First-principles data

Crystal & Case & Method & Remark & Isotropic ²⁷Al hyperfine coupling a [MHz] & Axial ²⁷Al hyperfine coupling b (A∥ = a + 2b) [MHz] \\
\hline
aluminium nitride & (Be$_{Al}$ + Ti$_{Al}$) complex, charge -1, spin 1/2, about Cs symmetry, nucleus: Al with 4 N at 1.85 to 1.90 Å, 3.22 Å from the atom with the most spin, mean of 2 alike & r2SCAN on HSE06 geometries & the isotropic part lacks core polarization & 10.1 & 0.90 \\
corundum (aluminum(III) oxide) & (Mg$_{Al}$ + Mg$_{Al}$) complex, charge 0, spin 1, about Ci symmetry, nucleus: Al with 6 O at 1.83 to 1.98 Å, 1.96 Å from the atom with the most spin, mean of 2 alike & PBEsol on HSE06 geometries & the isotropic part lacks core polarization & -5.42 & 0.28 \\